Computed values

| formula | space group | system | theory | unrelaxed formation energy [eV] | change of net moment [μB] |
|---|---|---|---|---|---|
| hexagonal zirconium aluminum carbide (Zr5Al3C) | P6_3/mcm, hexagonal | neutral aluminum-site vacancy, under aluminum-rich conditions | r2SCAN | 2.59 | 0.0 |
| A15 Mo3Ga | Pm-3n | neutral Mo vacancy, Mo-rich | r2SCAN | 3.31 | 0.0 |